Compound; Symmetry; System; Functional; Vacuum work function [eV]
CoFe₂Pd (110); P4/mmm, no. 123; 3.8 Å thick film; DFT-LDA; 4.95